Simulation summary

Q: What does BEEF-vdW on rev-vdW-DF2 geometries give for an ordered monolayer of the alkene C10H20 (Ge-H* + R-CH=CH2 → Ge-CH2CH2R*, R = octyl) on hydrogen-terminated germanium (111) surface with a single hydrogen atom on every outermost germanium atom (remark: not checked against measurements; a small difference, which magnifies errors)?
A: The grafting energy per additional molecule between grafting densities of 3.61 and 4.81 nm⁻² (negative = favourable) is -1.5 eV.

Q: What does BEEF-vdW on rev-vdW-DF2 geometries give for an ordered monolayer of the alkyne C12H5F17 (R-C≡CH → RCC* + ½ H2, R = 1H,1H,2H,2H-perfluorodecyl) on clean tantalum (110) surface (remark: not checked against measurements; a small difference, which magnifies errors)?
A: The grafting energy per additional molecule between grafting densities of 2.61 and 3.26 nm⁻² (negative = favourable) is -5.2 eV and the grafting energy per additional molecule between grafting densities of 3.26 and 3.72 nm⁻² (negative = favourable) is -3.6 eV.

Task: estimate the rev-vdW-DF2 result for an ordered monolayer of the alkyne C20H38 (R-C≡CH → RCC* + ½ H2, R = octadecyl) on bare Ag(111) (remark: not checked against measurements; a small difference, which magnifies errors).
Answer: grafting energy per additional molecule between grafting densities of 3.97 and 4.63 nm⁻² (negative = favourable) -1.8 eV and grafting energy per additional molecule between grafting densities of 4.63 and 5.56 nm⁻² (negative = favourable) -1.6 eV

Task: estimate the BEEF-vdW on rev-vdW-DF2 geometries result for an ordered monolayer of the phosphonic acid C11H25O4P (R-PO(OH)2 → RPO3H* + ½ H2, R = 11-hydroxyundecyl) on bare (110) surface of NiAl (remark: not checked against measurements; a small difference, which magnifies errors).
Answer: grafting energy per additional molecule between grafting densities of 3.46 and 4.33 nm⁻² (negative = favourable) -3.3 eV